Calculated properties

We ran LDA on ZnCdAl2Cl8 [P1] (remark: doubtful: it includes the strain energy of another functional's geometry) and found that its energy of mixing from CdAlCl4 and ZnAlCl4 in the P-1 structure is -3.992 meV/atom.